Simulation summary

formula	symmetry	case	method	remark	result
the gas-phase reaction HfCpCl3 + Si(NH2)4 → Hf(NHSi(NH2)3)CpCl2 + HCl	-	second reactant: a molecular model of an amino group; surface modeled: silicon nitride	ωB97X-D3(BJ)	-	internuclear separation of the reacting Hf–Cl bond in the first reactant 2.35 Å; BO_Mayer(Hf–Cl) of the reacting bond in reactant 1 1.10; first reactant's Hirshfeld charge on hafnium 0.56 e; H–N interatomic distance for the bond undergoing reaction in the second reactant 1.01 Å; Mayer's bond order for the reacting hydrogen-nitrogen bond in the second-listed reactant 0.95
Si-I	-	vanadium at an interstitial site, charge 0, spin 5/2, about Td symmetry, nucleus: Si with 4 Si at 2.31 to 2.35 Å, 4.8 Å from the atom with the most spin, mean of 4 alike	DD-PBE0 on HSE06 geometries	the ground state is unsure	spin density integrated over the atom's Voronoi cell 0.024 electrons
surface reaction Ru(acac)2(ads) + H(ads) → Ru(acac)(ads) + Hacac(ads) on Ru(10$\bar{1}$1)	-	Hacac: acetylacetone (enol), acac: acetylacetonate	optB88-vdW//rev-vdW-DF2	this method puts whole depositions too far uphill; close to its periodic image, so may depend on the cell's size	ΔE$_{rxn}$ (species adsorbed separately) 0.13 eV
CaF$_2$	Fm$\bar{3}$m	Na atom occupying a Ca lattice site	r²SCAN with HSE06 band edges	a further charge may be stable; this method missed its lab check	most positive stable charge state 0.00 e; lowest stable charge state -1 e
amorphous mixed oxide of indium, gallium and zinc in the atomic proportions 3:1:1	-	In atom (neighbours O at 2.13, 2.16, 2.24, 2.26 and 2.28 Å; H at 1.84 Å; nearest metal Ga at 3.01 Å; 1.84 Å from the defect) at an O vacancy holding one H (charge 0; as H on metal; the missing O was bonded to 3 In; nearest metals In at 2.0 Å, In at 2.1 Å, In at 2.1 Å, Ga at 3.5 Å and In at 3.8 Å)	LAK on r²SCAN geometries	not checked against measurements; a learned potential made the glass; it may ionize in a larger cell; the isotropic part lacks core polarization; this form is never the stable one in HSE06	A$_{iso}$(¹¹⁵In) 126 MHz; weakest principal hyperfine coupling to the indium-115 nucleus 115 MHz; principal hyperfine parameter A$_{ii}$ of ¹¹⁵In (second largest in magnitude) 117 MHz; ¹¹⁵In hyperfine interaction along the principal axis of strongest coupling 146 MHz
free-standing ZrO$_2$ slab (parent phase: tetragonal P42/nmc, orientation: (110), cation layers: 2)	-	Miller indices referred to a 3.6 × 3.6 × 5.2 Å cell, 2 H$_2$O adsorbed per 26 Å² surface cell on each side	one-shot HSE06 on r²SCAN+rVV10 orbitals and geometries	this method missed its lab check; sensitive to the arrangement of H; the k-mesh can miss a band edge	depth of the bulk valence band maximum below the average of the two surface vacuum levels 6.76 eV
SiH$_2$(OH)-GeH$_3$ cluster model of SiGe at the second transition state of Si–Ge bond hydrolysis by liquid water	-	3 further explicit waters, in pure water, associative path; at this point: Si-Ge breaks	B3LYP-D4/C-PCM	-	Si–Ge distance to the leaving group 2.878 Å; absolute value of the imaginary frequency 52 cm^-1
gaseous TiCl3⁺	-	cation of: titanium trichloride	ωB97M-V//ωB97X-D3(BJ)	-	ground-state spin multiplicity (2S + 1) 1
TiO$_2$:Mg (rutile, 1 Mg_Ti + 1 V_O in 8 f.u.)	-	most stable configuration found, (110)-oriented film coherently strained on MoO$_2$, P1 symmetry, axes of the ideal rutile cell with a ≤ b, monodomain, 0 K, fixed strain	PBEsol	the same calculation in r2SCAN+rVV10 missed its lab check; for one orientation of the dopants; the cell is polar, so this may be a frozen ferroelectric's response; r2SCAN+rVV10 missed a lab check of how strain shifts anatase's soft mode; undoped rutile TiO2 comes out much too soft	electric-field-induced polarisation at 1 MV/cm along the softer of the two film-normal directions 3.43 μC/cm2; dielectric energy storage density under 1 MV/cm perpendicular to the film for the softer field sign 1.70 J/cm³
N$_2$OSi$_2$	-	O primary knock-on atom (PKA), sinoite-type, a > b > c, coordinated by 2 Si, 200-atom cell, T = 0 K, initial velocity along [0.34 -0.12 -1], 70° from a bond vector toward a neighbor, aimed to miss the N atom 3.4 Å ahead by 0.9 Å, one run at a recoil energy of 10.9 eV	r²SCAN molecular dynamics	-	distance between the recoiling atom and its original site 29.07 fs into the recoil 2.06 Å; distance between the recoiling atom and its original site 41.29 fs into the recoil 2.29 Å; distance between the recoiling atom and its original site 62.34 fs into the recoil 2.42 Å; distance between the recoiling atom and its original site 93.92 fs into the recoil 2.30 Å; distance between the recoiling atom and its original site 139.53 fs into the recoil 2.18 Å; distance between the recoiling atom and its original site 209.71 fs into the recoil 2.21 Å
sublimation Zn4(dmae)4(Me)4(s) → Zn4(dmae)4(Me)4(g)	-	crystal of discrete molecules packed in P42/n, 2 f.u. in the primitive cell	r²SCAN-D4//rev-vdW-DF2	the same calculation in rev-vdW-DF2 missed its lab check on differences between like compounds	vibrationless sublimation energy Δ$_{sub}$E at 0 K 139.5 kJ mol⁻¹; ΔH$_{sub}$(298 K) 136.8 kJ mol⁻¹; D4 dispersion correction to the static sublimation energy 95.3 kJ mol⁻¹
C(0001) (graphite)	-	one impact of a neutral 36 eV Ar atom, incident along the normal, aimed at a point 0.1 Å from the middle of the widest gap between the top atoms, on a line that passes 1.32 Å from C at the top and 1.36 Å from C at the top, slab at 0 K	r²SCAN molecular dynamics	one trajectory, not a mean	maximum penetration depth of Ar below the topmost surface atom (negative if above it) -0.60 Å; shortest distance reached between the projectile and any carbon atom 1.82 Å; largest kinetic energy acquired by a recoiling C atom of the target 2.92 eV
Ir(hfac) adsorbed on Ir(111)	-	hfac: hexafluoroacetylacetonate	RPBE//rev-vdW-DF2	the same calculation in rev-vdW-DF2 missed its lab check	formation energy referenced to solid Ir and gas-phase H$_2$O, CH$_4$, HF and H$_2$ 11.97 eV
wurtzite-structure AlN with 8.33% of its cation sites occupied by B	-	Al$_{44}$B$_4$N$_{48}$ SQS (one configuration), (0001) film strained biaxially by -3%, homogeneous +P to -P or reverse switching through the layered hexagonal structure	HSE06 on r²SCAN+rVV10 geometries	-	theoretical band gap (at the transition state) 5.08 eV
amorphous InGaZnO$_4$ with a low mass density of 5.24 g cm⁻³	-	quenched structure 1, no defects	r²SCAN ΔSCF	such values missed their lab check; a learned potential made the glass	shift in the average binding-energy separation (O 1s minus In 3d) with respect to crystalline In$_2$O$_3$ 0.13 eV; change in mean [BE(O 1s) − BE(Ga 2p)] vs. crystalline β-Ga$_2$O$_3$ -0.25 eV; shift in the average binding-energy separation (O 1s minus Zn 2p) with respect to crystalline ZnO -0.40 eV
MoAs2	C2/m	r2SCAN structure, axes b < c < a	LAK + Boltzmann transport with a constant mean free path	not checked against measurements	transverse Lorentz-force magnetoresistance Δρ/ρ (mean over three axes, B × MFP = 100 T nm) 0.88 %; transverse Lorentz-force magnetoresistance Δρ/ρ (mean over three axes, B × MFP = 1000 T nm) 37 %; orbital Δρ$_∥$/ρ$_0$ averaged over three axes at Bℓ = 100 T·nm 0.47 %; orbital Δρ$_∥$/ρ$_0$ averaged over three axes at Bℓ = 1000 T·nm 16 %
gas-phase reaction ScCp2(CF3) → ScCp2 + CF3	-	-	a collision-limit estimate on ωB97M(2)//PBE0-D3(BJ)	not checked against measurements	upper limit of log10 k∞ (k∞ in s⁻¹) at 200 °C -17.9; upper limit of log10 k∞ (k∞ in s⁻¹) at 300 °C -11.5; upper limit of log10 k∞ (k∞ in s⁻¹) at 400 °C -7.0
amorphous Al$_2$O$_3$/monolayer MoS$_2$ stack	-	O atom (bonded to 2 Al at 1.68 to 1.72 Å with an angle of 119°; 3.1 Å from the defect's centre; 2.1 Å into the amorphous Al2O3 from the interface) at an O dangling bond (backed by two Al) with added H (charge 0; 1.7 Å into the amorphous Al2O3 from the interface) in a stack	PBEsol ΔSCF on HSE06+D3(BJ) geometries	atoms' shifts narrowly missed their lab check; one small model of the interface; includes a wider rearrangement of the stack	O 1s CLS vs. mean BE inside defect-free a-Al$_2$O$_3$ -0.76 eV; O 1s binding energy shift due to initial-state effects, relative to the line averaged over the interior of the amorphous Al$_2$O$_3$ before the defect is introduced -0.72 eV; final-state contribution to the O 1s core-level shift relative to the mean line inside defect-free amorphous Al$_2$O$_3$ -0.04 eV
AlF on Al/Co-terminated CoAl(110)	-	-	detailed balance with unit sticking on rev-vdW-DF2	this method missed its lab check on binding energies	base-10 logarithm of the desorption rate constant in s⁻¹ at 200 °C -13.6; base-10 logarithm of the desorption rate constant in s⁻¹ at 300 °C -8.5; base-10 logarithm of the desorption rate constant in s⁻¹ at 400 °C -5.0
dissociative attachment process e + CH$_2$FCF$_2$ → H⁻ + C$_2$HF$_3$ in the gas phase	-	parent molecule: 1,1,2-trifluoroethyl radical	B2GP-PLYP-D3(BJ)//ωB97X-D3(BJ)	not checked against measurements	thermochemical threshold at 0 K 1.33 eV
tetragonal O$_3$PbTi	P4mm	Sb atom occupying a Pb lattice site	r²SCAN with HSE06 band edges	a further charge may be stable; this method missed its lab check	lowest stable charge state 0.00 e
CSi	F$\bar{4}$3m	anti-phase boundary on the (110) plane, with in-plane displacement from the ideal configuration, normal strain ε$_⊥$ = +3%, including work against constant σ$_⊥$	r²SCAN	-	dilatation normal to the fault plane 0.106 Å
Ni2Al3	P-3m1	interstitial O	RPBE + defect scattering theory	not checked against measurements; another form has nearly the same energy	Δρ$_0$,avg/c in the dilute limit 16.6 μΩ cm per at.%
YAG (Al$_5$O$_{12}$Y$_3$)	Ia$\bar{3}$d	Mg atom occupying an Y lattice site, μ$_i$ = μ$_i$(pure element) for every species	rev-vdW-DF2 with HSE06 band edges	not checked against measurements	formation energy with the Fermi level at midgap 3.82 eV; stable charge state q at midgap E$_F$ -1 e